Computed values

pair of neutral Kr and Au atoms in vacuum, lowest electronic state found, spin-unrestricted / scalar-relativistic r2SCAN / net number of unpaired spins (0.35 Å apart) 5 / net number of unpaired spins (0.4 Å apart) 3 / net number of unpaired spins (0.45 Å apart) 1 / net number of unpaired spins (0.5 Å apart) 1 / net number of unpaired spins (0.6 Å apart) 1 / net number of unpaired spins (0.7 Å apart) 1
pair of neutral Sr and Y atoms in vacuum, lowest electronic state found, spin-unrestricted / scalar-relativistic r2SCAN / net number of unpaired spins (0.3 Å apart) 3 / net number of unpaired spins (0.35 Å apart) 1 / net number of unpaired spins (0.4 Å apart) 1 / net number of unpaired spins (0.45 Å apart) 1 / net number of unpaired spins (0.5 Å apart) 3 / net number of unpaired spins (0.6 Å apart) 3
an isolated pair of neutral Br and Sr atoms, lowest electronic state found, spin-unrestricted / scalar-relativistic r2SCAN / net number of unpaired spins (0.3 Å apart) 1 / net number of unpaired spins (0.35 Å apart) 1 / net number of unpaired spins (0.4 Å apart) 1 / net number of unpaired spins (0.45 Å apart) 1 / net number of unpaired spins (0.5 Å apart) 1 / net number of unpaired spins (0.6 Å apart) 1
pair of neutral I and W atoms in vacuum, lowest electronic state found, spin-unrestricted / scalar-relativistic r2SCAN (remark: spin-contaminated, so the true ground state's may differ) / net number of unpaired spins (0.45 Å apart) 1 / net number of unpaired spins (0.5 Å apart) 1
an isolated pair of neutral Mn and Te atoms, lowest electronic state found, spin-unrestricted / scalar-relativistic CCSD(T) (remark: unlike r2SCAN's) / net number of unpaired spins (0.35 Å apart) 3 / net number of unpaired spins (1 Å apart) 1
pair of neutral B and I atoms in vacuum, lowest electronic state found, spin-unrestricted / scalar-relativistic r2SCAN / net number of unpaired spins (1.1 Å apart) 0.00 / net number of unpaired spins (1.2 Å apart) 0.00 / net number of unpaired spins (1.3 Å apart) 0.00 / net number of unpaired spins (1.4 Å apart) 0.00 / net number of unpaired spins (1.5 Å apart) 0.00 / net number of unpaired spins (1.6 Å apart) 0.00
an isolated pair of neutral V and Br atoms, lowest electronic state found, spin-unrestricted / scalar-relativistic PBE0 (remark: unlike r2SCAN's) / net number of unpaired spins (1.2 Å apart) 2 / net number of unpaired spins (1.3 Å apart) 2 / net number of unpaired spins (1.4 Å apart) 2 / net number of unpaired spins (1.5 Å apart) 2
pair of neutral I and Cs atoms in vacuum, lowest electronic state found, spin-unrestricted / scalar-relativistic PBE0 (remark: unlike r2SCAN's) / net number of unpaired spins (0.6 Å apart) 4 / net number of unpaired spins (0.8 Å apart) 6
pair of neutral Rh and Tl atoms in vacuum, lowest electronic state found, spin-unrestricted / scalar-relativistic r2SCAN / net number of unpaired spins (1 Å apart) 2 / net number of unpaired spins (1.2 Å apart) 2 / net number of unpaired spins (1.3 Å apart) 0.00 / net number of unpaired spins (1.4 Å apart) 0.00 / net number of unpaired spins (1.5 Å apart) 0.00 / net number of unpaired spins (1.6 Å apart) 0.00
pair of neutral Pd and Re atoms in vacuum, lowest electronic state found, spin-unrestricted / scalar-relativistic PBE0 (remark: unlike r2SCAN's) / net number of unpaired spins (0.4 Å apart) 3 / net number of unpaired spins (1.1 Å apart) 3 / net number of unpaired spins (1.6 Å apart) 1
an isolated pair of neutral Sc and Ta atoms, lowest electronic state found, spin-unrestricted / scalar-relativistic r2SCAN / net number of unpaired spins (0.7 Å apart) 0.00 / net number of unpaired spins (0.8 Å apart) 0.00 / net number of unpaired spins (0.9 Å apart) 2 / net number of unpaired spins (1 Å apart) 2 / net number of unpaired spins (1.1 Å apart) 2 / net number of unpaired spins (1.2 Å apart) 2
an isolated pair of neutral O and Ag atoms, lowest electronic state found, spin-unrestricted / scalar-relativistic r2SCAN / net number of unpaired spins (0.5 Å apart) 1 / net number of unpaired spins (0.6 Å apart) 1 / net number of unpaired spins (0.7 Å apart) 1 / net number of unpaired spins (0.8 Å apart) 1 / net number of unpaired spins (0.9 Å apart) 1 / net number of unpaired spins (1 Å apart) 1
pair of neutral Ti and Lu atoms in vacuum, lowest electronic state found, spin-unrestricted / scalar-relativistic PBE0 (remark: unlike r2SCAN's) / net number of unpaired spins (1.8 Å apart) 1 / net number of unpaired spins (2 Å apart) 1
pair of neutral Zr and Ag atoms in vacuum, lowest electronic state found, spin-unrestricted / scalar-relativistic r2SCAN / net number of unpaired spins (0.8 Å apart) 3 / net number of unpaired spins (0.9 Å apart) 3 / net number of unpaired spins (1 Å apart) 3 / net number of unpaired spins (1.1 Å apart) 3 / net number of unpaired spins (1.2 Å apart) 3 / net number of unpaired spins (1.3 Å apart) 3
pair of neutral Al and La atoms in vacuum, lowest electronic state found, spin-unrestricted / scalar-relativistic r2SCAN / net number of unpaired spins (0.7 Å apart) 4 / net number of unpaired spins (0.8 Å apart) 4 / net number of unpaired spins (0.9 Å apart) 4 / net number of unpaired spins (1 Å apart) 4 / net number of unpaired spins (1.1 Å apart) 4 / net number of unpaired spins (1.2 Å apart) 4
pair of neutral Si and W atoms in vacuum, lowest electronic state found, spin-unrestricted / scalar-relativistic MP2 (remark: unlike r2SCAN's) / net number of unpaired spins (1 Å apart) 0.00 / net number of unpaired spins (1.8 Å apart) 2 / net number of unpaired spins (2 Å apart) 0.00 / net number of unpaired spins (2.2 Å apart) 0.00
pair of neutral H and Os atoms in vacuum, lowest electronic state found, spin-unrestricted / scalar-relativistic r2SCAN / net number of unpaired spins (0.3 Å apart) 3 / net number of unpaired spins (0.35 Å apart) 3 / net number of unpaired spins (0.4 Å apart) 3 / net number of unpaired spins (0.45 Å apart) 3 / net number of unpaired spins (0.5 Å apart) 3 / net number of unpaired spins (0.6 Å apart) 3
pair of neutral Mg and Ge atoms in vacuum, lowest electronic state found, spin-unrestricted / scalar-relativistic ωB97M-V (remark: unlike r2SCAN's) / net number of unpaired spins (0.9 Å apart) 0.00
pair of neutral Ne and Mn atoms in vacuum, lowest electronic state found, spin-unrestricted / scalar-relativistic r2SCAN / net number of unpaired spins (2.6 Å apart) 5 / net number of unpaired spins (2.8 Å apart) 5 / net number of unpaired spins (3 Å apart) 5 / net number of unpaired spins (3.25 Å apart) 5
pair of neutral He and Te atoms in vacuum, lowest electronic state found, spin-unrestricted / scalar-relativistic r2SCAN / net number of unpaired spins (2.4 Å apart) 2 / net number of unpaired spins (2.6 Å apart) 2 / net number of unpaired spins (2.8 Å apart) 2 / net number of unpaired spins (3 Å apart) 2
an isolated pair of neutral Nb and Hg atoms, lowest electronic state found, spin-unrestricted / scalar-relativistic r2SCAN / net number of unpaired spins (0.9 Å apart) 5 / net number of unpaired spins (1 Å apart) 5 / net number of unpaired spins (1.1 Å apart) 5 / net number of unpaired spins (1.2 Å apart) 5 / net number of unpaired spins (1.3 Å apart) 5 / net number of unpaired spins (1.4 Å apart) 5
pair of neutral In and La atoms in vacuum, lowest electronic state found, spin-unrestricted / scalar-relativistic ωB97M-V (remark: unlike r2SCAN's) / net number of unpaired spins (0.6 Å apart) 4 / net number of unpaired spins (2.4 Å apart) 0.00
pair of neutral Si and Sr atoms in vacuum, lowest electronic state found, spin-unrestricted / scalar-relativistic LDA (remark: unlike r2SCAN's) / net number of unpaired spins (0.7 Å apart) 0.00
pair of neutral Ar and Sb atoms in vacuum, lowest electronic state found, spin-unrestricted / scalar-relativistic r2SCAN / net number of unpaired spins (3.25 Å apart) 3 / net number of unpaired spins (3.5 Å apart) 3 / net number of unpaired spins (3.75 Å apart) 3
pair of neutral Be and Ar atoms in vacuum, lowest electronic state found, spin-unrestricted / scalar-relativistic MP2 (remark: unlike r2SCAN's) / net number of unpaired spins (0.7 Å apart) 0.00
pair of neutral S and Os atoms in vacuum, lowest electronic state found, spin-unrestricted / scalar-relativistic MP2 (remark: unlike r2SCAN's) / net number of unpaired spins (1.1 Å apart) 0.00 / net number of unpaired spins (1.8 Å apart) 0.00
pair of neutral Cr and Mn atoms in vacuum, lowest electronic state found, spin-unrestricted / scalar-relativistic r2SCAN / net number of unpaired spins (1.2 Å apart) 1 / net number of unpaired spins (1.3 Å apart) 1
an isolated pair of neutral Zn and Rh atoms, lowest electronic state found, spin-unrestricted / scalar-relativistic r2SCAN / net number of unpaired spins (0.3 Å apart) 1 / net number of unpaired spins (0.35 Å apart) 3 / net number of unpaired spins (0.4 Å apart) 3 / net number of unpaired spins (0.45 Å apart) 3 / net number of unpaired spins (0.5 Å apart) 1 / net number of unpaired spins (0.6 Å apart) 1
pair of neutral Si and Rh atoms in vacuum, lowest electronic state found, spin-unrestricted / scalar-relativistic ωB97M-V (remark: unlike r2SCAN's) / net number of unpaired spins (0.7 Å apart) 1
an isolated pair of neutral He and Cd atoms, lowest electronic state found, spin-unrestricted / scalar-relativistic Hartree-Fock (remark: unlike r2SCAN's) / net number of unpaired spins (0.8 Å apart) 2
an isolated pair of neutral Ni and W atoms, lowest electronic state found, spin-unrestricted / scalar-relativistic Hartree-Fock (remark: unlike r2SCAN's) / net number of unpaired spins (0.7 Å apart) 6
an isolated pair of neutral Sn and Au atoms, lowest electronic state found, spin-unrestricted / scalar-relativistic r2SCAN / net number of unpaired spins (0.4 Å apart) 1 / net number of unpaired spins (0.45 Å apart) 1 / net number of unpaired spins (0.5 Å apart) 1 / net number of unpaired spins (0.7 Å apart) 1 / net number of unpaired spins (0.8 Å apart) 1 / net number of unpaired spins (0.9 Å apart) 1